Task: estimate the r2SCAN+rVV10 result for C16H16O14U (space group #2).
Answer: elastic stiffness constant C44 6.2 GPa, elastic stiffness constant C55 19.8 GPa, elastic stiffness constant C66 12.1 GPa, elastic stiffness constant C14 -0.5 GPa, elastic stiffness constant C15 -6.1 GPa and elastic stiffness constant C16 -4.6 GPa

Q: What does r2SCAN meta-GGA give for YbZrAs2 (ytterbium zirconium arsenide) (space group #166)?
A: The mean atomic volume is 22.1 Å3/atom.